Simulation summary

Within PBE0, half-Heusler LuNiSb [F-43m] (+1.2% biaxial strain in the (111) plane) is found to have a theoretical direct gap E_g,dir of 1.960 eV.
Hf5SiN8 [#82] was studied in DFT-PBE, where its theoretical direct gap E_g,dir equals 1.856 eV.
YInF6 [#123] ((110) biaxial strain, ε = +0.75%) was studied in HSE06@PBE, where its theoretical direct gap E_g,dir equals 7.188 eV.
CsO3Cl [#31] was studied in DFT-PBE, where its theoretical direct gap E_g,dir equals 5.342 eV.